Simulation summary

regular O atom (as a self-trapping site) near the interface of amorphous HfO2 on amorphous SiO2, 2-coordinated site (all Hf) in amorphous HfO₂, 4.6 Å away from interface 2
functional: HSE06
remark: one site in one model; a metastable level; the glass itself may hold the carrier; the defect moves or rebonds away from this site; not converged with the cell's size; this method missed its lab check; includes rebonding
Franck–Condon (vertical) transition level from charge +3 to +2, above Ev of a-HfO₂: 2.60 eV
ionic relaxation energy in charge state +2 after a vertical transition from charge state +3: 1.67 eV
ΔQ = (Σ mi ΔR_i²)^½ between charge states +3 and +2: 14.8 amu^½ Å